Task: estimate the DFT (r2SCAN) result for Ag2Zr(SeO3)2F2 in Cmce.
Answer: electron density-of-states effective mass 0.93 m_e, effective conduction band density of states (300 K) 2.3e+19 per cm³, energy separation to the next conduction band 0.26 eV, hole eff. mass 2.9 m_e, density-of-states mass m_d* for holes 3.0 m_e and VB effective density of states at room temperature 1.3e+20 per cm³